Simulation summary

When Bi₂TeS₂ in R3̄m, rhombohedral is calculated with r2SCAN+rVV10, the formation energy is -0.3 eV/atom.